DFT results

[GFN1-xTB (tight binding)] ordered In0.5Ga0.25Al0.25N (#8), +1.5% uniaxial strain along [100]: elastic strain energy = 1.224 meV/atom, uniaxial stress σ (positive in tension) = 1.730 GPa
[DFT (LDA)] ordered In0.5Ga0.5P0.5Sb0.5 (#25), +2% biaxial strain in the (001) plane, other dimensions held: elastic strain energy = 8.589 meV/atom, average of the two in-plane principal stresses (tension taken as positive) = 2.510 GPa
[DFT-PBE] ordered Na0.5Li0.5TaO3 (#155), +4.5% uniaxial strain along [1-100], other dimensions held: elastic strain energy = 16.54 meV/atom, uniaxial stress σ (positive in tension) = 9.157 GPa
[PET-MAD-S 1.6 (machine-learned potential)] orthorhombic La2TiO5, +2% biaxial strain in the (001) plane, other dimensions held: elastic strain energy = 9.049 meV/atom, average of the two in-plane principal stresses (tension taken as positive) = 4.398 GPa
[DFT-PBE] Cd4Zn2S3Se3 (#156), -0.75% biaxial strain in the (0001) plane: elastic strain energy = 1.012 meV/atom, average of the two in-plane principal stresses (tension taken as positive) = -0.684 GPa
[PBE+D3] Mg2AsCl (#160), -3% biaxial strain in the (0001) plane: elastic strain energy = 12.50 meV/atom, average of the two in-plane principal stresses (tension taken as positive) = -2.693 GPa
[DFT-r2SCAN] Mg2CdZn2Te5 (Imm2), +0.75% biaxial strain in the (010) plane: elastic strain energy = 0.863 meV/atom, average of the two in-plane principal stresses (tension taken as positive) = 0.573 GPa
[CHGNet 0.3.0 (machine-learned potential)] cubic CsPbBr3, +1% uniaxial strain along [110]: elastic strain energy = 0.078 meV/atom, uniaxial stress σ (positive in tension) = 0.053 GPa